DFT results

* Ca2InTaO6 (space group P4/mmm): PBE (remark: doubtful) hole mass (harmonic mean over directions) 0.673 m_e
* CsKGe2Cl6 (space group P4/mmm), on the lattice of CsRbGe2Cl6: PBEsol hole mass (harmonic mean over directions) 0.059 m_e
* Li2BiNbO6 (space group R3): WC (remark: doubtful) hole mass (harmonic mean over directions) 2.287 m_e
* Mg5ZnO6 (space group C2/m): PBE (remark: doubtful) hole mass (harmonic mean over directions) 2.721 m_e
* CdZn4SSe4 (space group Imm2), applied [001]–[100] shear of +1.2%: r2SCAN hole mass (harmonic mean over directions) 0.312 m_e, energy relative to the unstrained cell 0.369 meV/atom, shear stress 0.440 GPa
* rutile TiO2, P = 12 GPa: GFN1-xTB (tight binding) hole mass (harmonic mean over directions) 0.805 m_e [observed: TiO2 (anatase, I41/amd) at ambient pressure: hole mass 0.8 m_e]
* double perovskite Sr2NiMoO6 (space group I4/m), +2% uniaxial deformation along [100]: PBEsol (remark: doubtful) hole mass (harmonic mean over directions) 0.680 m_e
* ScInN2 (space group C2/m), (001) plane strained biaxially by +1%: PBEsol hole mass (harmonic mean over directions) 0.564 m_e, energy relative to the unstrained cell 2.495 meV/atom, mean in-plane stress, positive in tension 3.483 GPa
* WMoSe4 (space group P-3m1), +0.5% biaxial strain in the (0001) plane: PBE+D3(BJ) hole mass (harmonic mean over directions) 0.896 m_e, energy relative to the unstrained cell 0.572 meV/atom, mean in-plane stress, positive in tension 1.118 GPa
* LiSbO2 (space group R-3m): PBE hole mass (harmonic mean over directions) 1.119 m_e, elastic constant C11 143.9 GPa, elastic constant C12 69.81 GPa, elastic constant C13 38.97 GPa, elastic constant C33 109.0 GPa
* Li2ZrTeO6 (space group R3): PBE (remark: doubtful) hole mass (harmonic mean over directions) 2.461 m_e
* VBr2 (space group P-3m1): r2SCAN (remark: not the ground state; doubtful) hole mass (harmonic mean over directions) 2.778 m_e
* Ba3HfTi2O9 (space group Pmm2), -0.8% biaxial strain in the (001) plane: LAK (remark: doubtful) hole mass (harmonic mean over directions) 1.342 m_e
* MgHgIn4S8 (space group F-43m), (110) plane strained biaxially by +4.5%: GLLB-SC hole mass (harmonic mean over directions) 0.993 m_e
* LiBiO3 (space group R-3c): PBE (remark: doubtful) hole mass (harmonic mean over directions) 2.789 m_e
* GeSi4C5 (space group R3m): PBE hole mass (harmonic mean over directions) 0.512 m_e